First-principles data

ScPtGe(001) surface in Pnma, no. 62, d_slab = 7.4 Å
functional: HSE06
computed energy gap: 0.0 eV